crystal  system  method  remark  ΔEB(Zn 2p) with respect to the pristine-film Zn average [eV]
amorphous InGaZnO₄ generated with a cooling rate of 270 K/ps  Zn atom (with a share of the trapped electrons; neighbours O at 1.89, 1.94 and 2.07 Å; nearest metal In at 2.50 Å; 3.5 Å from the defect) at interstitial H (charge -1; as a hydroxyl; nearest metals Ga at 2.5 Å, Zn at 2.6 Å, Ga at 2.6 Å, In at 2.8 Å and Ga at 3.0 Å)  HSE06 ΔSCF on r2SCAN geometries  not checked against measurements; a learned potential made the glass; metals trap two of the electrons, and in HSE06 such forms are almost never as stable as charge +1; includes a lasting rearrangement of the glass; without the cell's charged background, about 0.2 eV higher per unit of positive charge  -0.43